Calculated properties

formula; symmetry; system; functional; variation of the optical absorption onset with polarisation [eV]; linear absorption coefficient at a wavelength of 265 nm [per μm]; maximum theoretical power conversion efficiency (PCE) of a solar absorber layer 500 nm thick [%]; independent-particle electronic dielectric constant; Abbe's number
G-La2Si2O7; P21/c; gap: HSE06, wavelength: 265, thickness: 500; r²SCAN with independent particles and HSE06's gap; 0.05; 0.00; 0.0; 3.02; 59.8